Calculated properties

1. InAlPAs [R3m], at 1 gigapascals: optB86b-vdW average volume per atom 24 Å³/atom